Computed values

Mg2 O4 Sn1 in Pbam, orthorhombic / MACE-MPA-0 (machine-learned potential) / atomic volume 11.5 Å³ per atom
Fe3 Mn1 in Pm-3m, cubic / PBEsol (remark: doubtful) / lowest zone-centre optic mode frequency (negative when imaginary) 213.2 cm⁻¹
Ca2Cu2AsBi in Amm2 / HSEsol / atomic volume 21.9 Å³ per atom
CuAu in P-3m1 / r2SCAN+SOC / E_form 0.05 eV atom⁻¹ [experiment: CuAu (phase not stated): formation enthalpy -4.46 kcal/mol (298.15 K)]